HSE06 hybrid DFT predicts that ordered BiTa₁.₅Nb₁.₅S₆ (P321) has a magnetization M of 0.00 μB per atom.
r2SCAN meta-GGA gives Tl2TeO6 (P321) a magnetization M of 0.00 μB per atom.
r2SCAN+rVV10 predicts that In₂TiSe₅ (P1̄) has a magnetization M of 0.00 μB per atom.
DFT (PBEsol) gives ScTi₄N₄ (I4/m) a magnetization M of 0.00 μB per atom.
r2SCAN+U predicts that Ni₂VO₄F (P2₁/c) has a magnetization M of 0.00 μB per atom.
rev-vdW-DF2 predicts that TiS2 (Cmce) has a magnetization M of 0.00 μB per atom.
r2SCAN meta-GGA gives Ti₂TaO₂N₃ (Cmcm) a magnetization M of 0.00 μB per atom.
r2SCAN meta-GGA predicts that Sc20Zr7N26 (R3m) has a magnetization M of 0.00 μB per atom.
r2SCAN meta-GGA gives AgCdZnAlTe₄ (I4̄) a magnetization M of 0.00 μB per atom.
r2SCAN+U predicts that HfV₃O₆ (P1) (remark: the magnetic order is undecided) has a magnetization M of 0.00 μB per atom.
r2SCAN meta-GGA gives PdCu₅Zn₆ (P3̄m1) a magnetization M of 0.00 μB per atom.
r2SCAN+rVV10 predicts that MgZr₅Sb₂ (P4̄m2) has a magnetization M of 0.00 μB per atom.
r2SCAN meta-GGA gives AlNbO₃ (Pca2₁) a magnetization M of 0.00 μB per atom.
r2SCAN+rVV10 predicts that Be₂(NH₃)B₄N₄F₄ (P3) has a magnetization M of 0.00 μB per atom.
r2SCANh predicts that Cu₂BeSiTe₄ (I4̄) has a magnetization M of 0.00 μB per atom.
r2SCAN meta-GGA predicts that SbBr₃ (R3̄c) has a magnetization M of 0.00 μB per atom.
r2SCAN meta-GGA gives MnHf₂S₄ (Fd3̄m) a magnetization M of 0.61 μB per atom.
r2SCAN meta-GGA gives V₆NiBe (Pm3̄) (remark: the magnetic order is undecided) a magnetization M of 0.19 μB per atom.
r2SCAN meta-GGA gives Ba₂WO₅ (P4mm) a magnetization M of 0.00 μB per atom.
r2SCAN meta-GGA gives ThB4 (P4/mbm) a magnetization M of 0.00 μB per atom.
r2SCAN meta-GGA gives La₂Rh₂O₇ (Fd3̄m) a magnetization M of 0.18 μB per atom.
r2SCAN meta-GGA gives Y₂Si₂O₇ (P4₁2₁2) a magnetization M of 0.00 μB per atom.
r2SCAN meta-GGA gives Ta₃Mo₄Re (P4/mmm) a magnetization M of 0.00 μB per atom.
PBE0 predicts that calcite LuBO3 (R-3c) has a magnetization M of 0.00 μB per atom.